[r2SCAN, with a core hole] L10 MnPt, element: Pt: mean Pt 4f7/2 BE (with core hole) = 72.15 eV, range of Pt 4f7/2 core-level binding energies across sites = 0.00 eV